Ge, defect pair of substitutional Si and Li at an interstitial site (Si_Ge–Li_i), C_2v configuration in charge state +1, lattice parameters fixed to experiment; r2SCAN meta-GGA; Li–Ge separation averaged over 4 neighbours of the defect's lithium atom (64-site supercell, single-k-point sampling) 2.527 Å; Si–Ge separation averaged over 4 neighbours of the defect's silicon atom (64-site supercell, single-k-point sampling) 2.426 Å; net integrated spin magnetization 0 μ_B